Computed values

Compound, Space group, Functional, Result
InGa3AlP5, Imm2, PET-OMat-S (machine-learned potential), shear modulus (Hill average) 43.78 GPa; Young's modulus (Hill average) 109.6 GPa; Poisson's ratio (Hill average) 0.251; Vickers hardness (empirical estimate) 6.611 GPa; longitudinal speed of sound in a polycrystal 5.863 km/s; transverse speed of sound in a polycrystal 3.380 km/s
MoSiB4, Immm, r²SCAN, volume 8.7 Å³ per atom
HfZrCSb, P63mc, BEEF-vdW, energy of formation -0.78 eV per atom
RbVOBr4, C2, SOGGA, volume 27.8 Å³ per atom